At the DFT-r2SCAN level, AcCa2PI4 in P3m1 shows an average volume per atom of 39.9 Å3/atom.

At the DFT-HSE06 level, ScAlSeS2 in Cmc21 shows an average volume per atom of 24.9 Å3/atom.

According to r²SCAN+rVV10, Th4Ge3Bi in I4/mmm has an average volume per atom of 29.5 Å3/atom.

According to DFT-r2SCAN, U3Li3Sb4 in I-43d has an average volume per atom of 24.0 Å3/atom.

According to DFT-HSE06, Sn8ZnLa16Ca7O48 in P-1 has an average volume per atom of 14.2 Å3/atom.

At the r²SCAN+rVV10 level, RhLi2As in F-43m shows an average volume per atom of 12.8 Å3/atom.

According to DFT-HSE06, Sn16Ti7TeO48 in Cmmm has an average volume per atom of 11.6 Å3/atom.

According to r²SCAN+rVV10, CsAsSeS5 in P1 has an average volume per atom of 29.6 Å3/atom.